DFT results

cyclo[CH2CH2CH2CH2CH2CH2] adsorbed on Ru(10-15) by rev-vdW-DF2 -> shortest bond from adsorbate C to surface Ru 2.49 Å, shortest bond from adsorbate H to surface Ru 1.99 Å, C-C bond length within the adsorbate 1.53 Å, C-H bond length within the adsorbate 1.15 Å
aniline adsorbed on bare RuAl(110), coverage 1.00 × 10¹⁴ cm⁻², molecular state by r2SCAN+rVV10 -> shortest bond from adsorbate C to surface Ru 2.19 Å, shortest bond from adsorbate N to surface Ru 2.25 Å, largest change in C-C bond length on adsorption 0.075 Å, largest change in C-N bond length on adsorption 0.035 Å, largest change in C-H bond length on adsorption 0.016 Å